Simulation summary

Compound  Symmetry  Case  Theory  Remark  Highest Γ-point phonon frequency [cm-1]
V3C2N  Immm, #71  -  GGA-PBEsol  without LO-TO splitting  697
AlIrTaLi  F-43m, #216  at 8 GPa  r²SCAN  without LO-TO splitting  479
MgBe2P2  P-3m1  on the lattice of MgBe2As2  r²SCAN  without LO-TO splitting  484
FeCeGe3  I4mm, #107  -2% uniaxial strain along [001]  r²SCAN  without LO-TO splitting  332
Hg3TeS2  C2, #5  -  PET-OMat-S (machine-learned potential)  without LO-TO splitting  329
HgSrBaP2  Cmc21, #36  -  GGA-PBEsol  without LO-TO splitting  253
Al2AgPd  P4/mmm, #123  -  GGA-PBEsol  without LO-TO splitting  307
tetragonal Fe2B  I4/mcm, #140  -  r²SCAN  without LO-TO splitting  576
ZrBi2SrO6  R-3, #148  -  LDA  without LO-TO splitting  661
Nb3Li2NaO6  Cm, #8  -  r²SCAN  without LO-TO splitting  640
ordered Sn1.5Si1.5N4  R-3m, #166  -  r²SCAN  without LO-TO splitting  877
L12 CrPd3  Pm-3m  -  SevenNet-l3i5 (machine-learned potential)  not the ground state; without LO-TO splitting  210
Cu3Nb  P4/nmm, #129  -  GGA-PBEsol  without LO-TO splitting  255
Ca2N2S  C2/c, #15  -0.8% uniaxial strain along [010]  GGA-PBEsol  without LO-TO splitting  1578
K2AgPO4  I-42m  -  PET-MAD-S 1.6 (machine-learned potential)  without LO-TO splitting  963
LuNbO4  P4/nbm  -  GGA-PBEsol  without LO-TO splitting  770